Calculated properties

| compound | case | method | remark | isotropic ¹¹¹Cd hyperfine coupling a [MHz] | axial ¹¹¹Cd hyperfine coupling b (A∥ = a + 2b) [MHz] |
|---|---|---|---|---|---|
| gallium mononitride (GaN) | complex formed by a Ga self-interstitial and Cd replacing Ga (Ga_i–Cd_Ga), charge +1, spin 1/2, about Cs symmetry, nucleus: Cd with 3 N at 2.05 to 2.21 Å and 1 Ga at 2.43 Å, part of the defect, 2.43 Å from the atom with the most spin | HSE06 | this charge is never the stable one; the isotropic part lacks core polarization | 22.3 | -13.4 |